Computed values

Formula & Symmetry & System & Method & Remark & Result \\
\hline
rhombohedral B₅P₃AsSb & R3m & +1.8% [1-100]/[0001] shear strain & PET-OMat-S (machine-learned potential) & - & strain energy Es 1.565 meV/atom; shear stress τ 1.966 GPa \\
orthorhombic LuNi₂Ge₂ & Fmmm & - & PBEsol & - & computed band gap Eg 0.00 eV \\
monoclinic InSnI₂Br & Cm & - & WC & doubtful: it includes the strain energy of another functional's geometry & formation enthalpy -0.68 eV/atom \\
rhombohedral Ag₃SbSe₃ & R3c & constrained to the Ag₃SbS₃ lattice & GW (G0W0 from r2SCAN) & - & computed lowest direct bandgap 1.401 eV \\